Formula & Symmetry & System & Method & Calculated band gap [eV] \\
\hline
Mg3BN3 & P4/mmm & +1.5% biaxial strain in the (001) plane & DFT-HSE06 & 1.20 \\
Cd$_2$RbBO$_3$BrCl & R3, rhombohedral & - & DFT-HSE06 & 4.08 \\
CdZnS$_2$ & Pmc2$_1$, orthorhombic & - & mBEEF & 2.32 \\
In$_6$As$_2$PSb$_3$ & C2/m, monoclinic & - & HISS & 0.00 \\